Simulation summary

Within DFT (PBEsol), AlYSn2 [I4/mmm] is found to have a direction-averaged ρλ of 13.98 10⁻¹⁶ Ω m², a (ρλ)_ab of 13.14 10⁻¹⁶ Ω m², a (ρλ)_c of 16.02 10⁻¹⁶ Ω m², a Poisson's ratio (Hill) of 0.280, a vL (polycrystal) of 4.236 km/s and a transverse sound velocity vt of the polycrystalline aggregate of 2.343 km/s. Within PET-MAD-S 1.6+D3(BJ) (machine-learned potential), Zn3HgCd2S6 [P3m1] (biaxially strained by +2% in the (10-10) plane) is found to have an energy difference ΔE with respect to the unstrained lattice of 5.550 meV atom⁻¹ and a mean in-plane stress σ∥ (positive = tensile) of 2.011 GPa. Within r2SCAN meta-GGA, Zn2YGe [P4/mmm] (biaxially strained by +0.8% in the (001) plane) is found to have a unit cell dimension a of 4.154 Å, a unit-cell edge length c of 4.367 Å, a ρ of 6.442 g/cc, a mean nearest-neighbour distance of 2.937 Å, a smallest first-neighbour distance of germanium of 2.937 Å and a maximum first-shell bond length around germanium of 3.013 Å. ordered Mg0.5Hg0.5I [P6_3/mmc] was studied in DFT (PBEsol) (remark: without LO-TO splitting), where its maximum zone-center phonon frequency (no LO-TO splitting) equals 295 cm⁻¹.